First-principles data

* yttrium- and scandium-doped Pca2_1 Hf<sub>0.5</sub>Zr<sub>0.5</sub>O<sub>2</sub> with the two dopants on 3.12% and 3.12% of the cation sites respectively and 1.56% of the O sites vacant for charge compensation, zero pressure, one Hf<sub>15</sub>Zr<sub>15</sub>YScO<sub>63</sub> SQS: DFT (PBEsol) (remark: not checked against measurements) cell length a 5.243 Å, lattice constant b 5.044 Å, c-axis lattice constant 5.077 Å
* F-terminated m-HfO<sub>2</sub>(-111) (18.3 F nm⁻²), reaction Hf(acac)2* + F* + Hacac(g) → Hf(acac)3* + HF(g) at a top Hf atom (originally bonded to already come out onto the surface, 6.3 Å from its site, and has 6 F), on a reconstructed surface, cell area 1.31 nm²: r2SCAN+rVV10 (remark: not checked against measurements; crowded by its periodic images; the surface has many rebuilt forms, and lower ones may exist; the surface is metastable, as it has a lower form) reaction energy of the ligand's uptake -0.06 eV
* amorphous Ta<sub>2</sub>O<sub>5</sub> with 4.7 OH/nm², reaction Ru(tmm)(CO)3 → Ru(tmm)(CO)2* + CO (Ru(tmm)(CO)3 = tricarbonyl(trimethylenemethane)ruthenium) at a full inhibitor layer of aniline (bound by aniline + OH* → C6H6N* + H2O; 3.9 per nm²), less one molecule per cell,, 1.27 nm² supercell, gas pressure 10 Pa: transition-state theory on r2SCAN+rVV10 (remark: not checked against measurements; one patch of a glass that a learned potential made; the slab has a lower form; with estimated vibrations) log10 of the net rate per site in s⁻¹ at 150 °C, for this reaction in the absence of competing ones -17.7, log10 of the net rate per site in s⁻¹ at 250 °C, for this reaction in the absence of competing ones -14.5, log10 of the net rate per site in s⁻¹ at 350 °C, for this reaction in the absence of competing ones -12.3
* bulk tetragonal MoSi2, at zero stress: r2SCAN+rVV10 (remark: not checked against measurements) lattice constant a 3.198 Å, lattice constant c 7.811 Å
* molybdenum (Mo) (#229), Mg on Mo's site at the coherent twin boundary on (112): DFT (r2SCAN) (remark: not checked against measurements) segregation energy at the site closest to the fault plane (negative = bound) 0.020 eV, segregation energy at the lowest-energy site near the fault (negative = bound) -0.022 eV
* neutral Si–Sn bond hydrolysis in Si(OH)<sub>3</sub>–SnH<sub>3</sub> (SiGeSn cluster model) in water, pure water, 3 explicit water molecules added, via the associative pathway: ωB97M-V/C-PCM//B3LYP-D4 (remark: this method missed its lab check) Gibbs free energy barrier at 25 °C (largest rise from the reactants or any preceding minimum) 61.3 kJ/mol, log₁₀(k<sub>TST</sub>/s⁻¹) per bond (pure H₂O, 25 °C) 2.1
* HfO<sub>2</sub>, tetragonal, S.G. P42/nmc, cation sites 12.5% Lu and 12.5% Ta, zero pressure, one Hf<sub>24</sub>Lu<sub>4</sub>Ta<sub>4</sub>O<sub>64</sub> SQS: hybrid DFT (HSE06) (remark: not checked against measurements; the tetragonal cell is distorted, and is tetragonal only on average) ε<sub>∞</sub> (mean) 4.45
* Ge(100)-(2×1) with H-Ge-Ge-H surface dimers (one H per dimer atom), reaction Ge-H* + GeH4 → Ge-GeH3* + H2, supercell area of 1.28 nm²: r2SCAN+rVV10 (remark: this method missed its lab check on barriers; other bonds change too) activation energy E<sub>a</sub> referenced to the adsorbed state 1.84 eV, transition-state energy relative to the separated reactants 1.63 eV
* interstitial O in amorphous In-Ga-Zn oxide (In:Ga:Zn = 1:2:1), at a site where it rests at charge 0 as a peroxide ion, with O bonded to Zn at 2.08 Å, Ga at 2.17 Å, In at 2.22 Å, and O bonded to Ga at 2.12 Å, In at 2.18 Å, Fermi level at the conduction band minimum, against ½O2: HISS (remark: a learned potential made the glass; not checked against measurements, and a related check on crystals missed; one site in one model) E<sub>f</sub> (q = 0) 1.06 eV, E<sub>f</sub> (q = -2) -2.25 eV
* Sr<sub>5</sub>Ti<sub>4</sub>O<sub>13</sub> member of the Ruddlesden-Popper homologous series, (001) film clamped to the lattice of SrMoO3, space group Cmc21, the ideal Ruddlesden-Popper cell's axes a ≤ b: DFT (LDA) (remark: the same calculation in r2SCAN+rVV10 missed its lab check; the cell is polar, so this may be a frozen ferroelectric's response; r2SCAN+rVV10 missed a lab check of how strain shifts anatase's soft mode) soft-mode frequency (E ∥ a) 50 1/cm, frequency of the soft mode polarized along b 50 1/cm, frequency of the c-polarised soft phonon 176 1/cm, soft-mode dielectric strength normalised to the sum over all polar phonons (E ∥ a) 0.14, relative contribution of the soft mode to the lattice dielectric constant along b 0.14, fractional soft-mode contribution to ε<sub>ion</sub> along c 0.13
* gas-phase ion-pair formation e⁻ + CoCp(CO)(N2) → Co(CO)(N2)⁺ + Cp⁻ + e⁻: r2SCAN-D4//ωB97X-D3(BJ) (remark: not checked against measurements; a ground state's spin is unsure) thermochemical onset at 0 K 8.85 eV
* Co(CH<sub>3</sub>N(CH<sub>2</sub>)CH<sub>2</sub>CH<sub>2</sub>N(CH<sub>3</sub>)CH<sub>3</sub>) adspecies on (110)-oriented CoAl ending in a mixed Al/Co layer: RPBE//rev-vdW-DF2 (remark: the same calculation in rev-vdW-DF2 missed its lab check) ΔE<sub>f</sub> [Co(s), CH<sub>4</sub>(g), NH<sub>3</sub>(g), H<sub>2</sub>(g) reference] 7.94 eV
* nickel monoaluminide (NiAl) (#221), Pt<sub>Ni</sub>: DFT (r2SCAN) Ω<sub>rel</sub> (supercell size: 216 sites) 6.2 Å^3, shortest defect–Al distance 2.55 Å, net atomic charge of the Pt defect atom from Bader analysis -3.08 e
* InAs (F-43m), 90° Shockley partial, Burgers vector 1/6⟨112⟩, line along ⟨110⟩, glide plane (111), core structure: glide set, with the single-period reconstruction, dipole array with cores 21 Å apart: DFT (r2SCAN) (remark: not checked against measurements) lower end of the bond-angle range at the In core 95 °, θ<sub>max</sub> at the In core 137 °, lower bound of the signed atomic volume change (Voronoi, vs. bulk) at the indium core -4.6 %, maximum change in atomic Voronoi volume relative to bulk at the In core 6.7 %
* Ca2N (R-3m), r2SCAN structure: HSE06 + Boltzmann transport with a constant mean free path (remark: the same calculation in r2SCAN missed its lab check; without dispersion, so weakly bound layers or chains may lie too far apart; so anisotropic that a polycrystal's value can lie far from the mean) ordinary Hall effect (OHE) coefficient in a weak a-axis magnetic field at 295 K (negative for electrons) -2.34 ×10⁻¹⁰ m³/C, low-field ordinary Hall coefficient R<sub>H</sub> at 295 K for B ∥ c -4.46 ×10⁻¹⁰ m³/C, directional mean of the ordinary Hall coefficient for ω<sub>cτ</sub> ≪ 1 at 295 K (R<sub>H</sub> < 0 for electrons) -3.05 ×10⁻¹⁰ m³/C
* LaPd<sub>2</sub>Al<sub>3</sub> (#191), structure optimized with r2SCAN: LAK + Boltzmann transport with a constant mean free path (remark: the same calculation in r2SCAN missed its lab check) ordinary Hall effect (OHE) coefficient in a weak a-axis magnetic field at 295 K (negative for electrons) 0.086 ×10⁻¹⁰ m³/C, low-field ordinary Hall coefficient R<sub>H</sub> at 295 K for B ∥ c 1.43 ×10⁻¹⁰ m³/C, directional mean of the ordinary Hall coefficient for ω<sub>cτ</sub> ≪ 1 at 295 K (R<sub>H</sub> < 0 for electrons) 0.534 ×10⁻¹⁰ m³/C